Computed values

PBEsol predicts that SrAg4Sb2 (R-3m) (r2SCAN structure) has a G/A (ballistic) across (0001) of 0.138 ×10¹⁵ S/m², a G/A (ballistic) across (10$\bar{1}$0) of 0.154 ×10¹⁵ S/m², a G/A (ballistic) across (11$\bar{2}$0) of 0.153 ×10¹⁵ S/m² and a G/A (ballistic) across (10$\bar{1}$1) of 0.157 ×10¹⁵ S/m².
transition-state theory on r2SCAN+rVV10 predicts that (dimethylamino)trimethylsilane adsorbed on a-SiO$_{2}$ with a surface OH coverage of 4.1 per nm² (1.45 nm² periodic slab, gas held at 10 Pa) (remark: not checked against measurements; one patch of a glass that a learned potential made; the slab has a lower form) has a log10 θ$_{eq}$ of the intact molecule at 250 °C, neglecting reactions of -4.5.
LDA predicts that polar orthorhombic (Pca21) ZrO2 with Ca on 3.12% of the cation sites and compensating vacancies on 1.56% of the O sites ((111) film at -1% biaxial strain, one quasi-random Zr31CaO63 cell, single domain, axis 1 the long one and 3 along the polarization as counted from fluorite) (remark: not checked against measurements) has an elastic constant C$_{11}$ of 404 GPa, an elastic constant C$_{22}$ of 385 GPa, an elastic constant C$_{33}$ of 369 GPa, an elastic constant C$_{23}$ of 134 GPa, an elastic constant C$_{13}$ of 140 GPa and an elastic constant C$_{12}$ of 175 GPa.
harmonic transition-state theory on RPBE//rev-vdW-DF2 gives the reaction SiH2N(C(CH3)(NCH3))(CH3)* → Me-amd* + SiH2* on Sc/Si-terminated ScSi(010) (axes c < a < b) (Me-amd: N,N'-dimethylacetamidinate) (remark: the program warned about an electronic state) a log10 k$_{f}$(200 °C) in s⁻¹ of 12.2, a log10 k$_{f}$(300 °C) in s⁻¹ of 12.3, a log10 k$_{f}$(400 °C) in s⁻¹ of 12.4 and a base-10 logarithm of the per-site reverse rate constant in s⁻¹ at 300 °C and unit coverages of 1.8.